Calculated properties

R-3c LaCuO3(01-12) on I41/a SrWO4(001) by r²SCAN+rVV10 (remark: this method failed a lab check: work of separation) -> separation work 1.16 J m-2
CaTiO3(100)–NiAl(110) interface by r²SCAN+rVV10 (remark: this method failed a lab check: a work of adhesion's change between two substrates) -> ideal work of separation (W_sep) 0.95 J m-2, adhesion work (no more than twice the surface energy of the metal) 0.95 J m-2, contact angle 122 degrees
Pm-3m YMg(110)/Cmce P(010) junction by r²SCAN+rVV10 (remark: this method failed a lab check: work of separation) -> separation work 1.76 J m-2
R-3c Zr3O(10-11)/R-3m RbErS2(10-14) junction by r²SCAN+rVV10 (remark: this method failed a lab check: work of separation) -> separation work 1.07 J m-2
F-43m GaSb(111)A on Pnma BaBr2(001) by r²SCAN+rVV10 -> separation work 0.36 J m-2, minimum distance across the interface d_min 2.68 Å, interfacial dipole shift 0.61 eV
I4_1/amd Mo2N(001)/P-3m1 PtS2(0001) junction by r²SCAN+rVV10 (remark: this method failed a lab check: work of separation) -> separation work 1.90 J m-2
I41md TaP(103) on I41/amd YSi2(103) by r²SCAN+rVV10 -> separation work 1.92 J m-2, minimum distance across the interface d_min 2.31 Å, Φ(TaP) − Φ(YSi2) 0.58 eV
Im-3m Li(110)/Imma Zn2SnO4(010) [spinel (110)] junction by r²SCAN+rVV10 (remark: this method failed a lab check: work of separation) -> separation work 3.80 J m-2
Cmce FeSi2(110)/Pmn2_1 Cu2MgSiS4(010) junction by r²SCAN+rVV10 -> separation work 1.14 J m-2, minimum distance across the interface d_min 2.34 Å, interfacial dipole shift 0.65 eV
R-3m B6As(10-11) on Fm-3m MgO(100) by r²SCAN+rVV10 -> separation work 0.42 J m-2, minimum distance across the interface d_min 2.77 Å, interfacial dipole shift 0.14 eV
C2/m TaSb2(001) on P-62m SrAs(10-10) by r²SCAN+rVV10 (remark: this method failed a lab check: work of separation) -> separation work 1.73 J m-2
P2_1 HfZrO4(001) [ferroelectric hafnia (100)]/Pnma Ca2Ge(001) junction by r²SCAN+rVV10 -> separation work 1.30 J m-2, minimum distance across the interface d_min 2.30 Å, interfacial dipole shift 1.13 eV